{"formula": "interstitial O defect in the near-interface region of an amorphous Al2O3/bixbyite In2O3(001) stack", "case": "at a depth of 0.4 Å in amorphous Al2O3 from interface 2, bonded to 2 Al + 1 In for q = +2 and to 4 Al for q = -2", "xc": "HISS", "remark": "one site in one model; shallow levels aren't counted; the defect moves or rebonds away from this site; its depth differs with its charge; a lower state of another sort isn't counted", "stable charge with the Fermi level at the VBM of bixbyite In2O3 [e]": 2, "stable charge with the Fermi level at the CBM of bixbyite In2O3 [e]": -2}